## β-Si₃N₄ [P6₃/m, no. 176], defect pair of C on the N site and a N vacancy defect, q = 0, point group Cs
RPBE at r2SCAN's lattice results
minimum C-Si bond distance at the defect site: 1.694 Å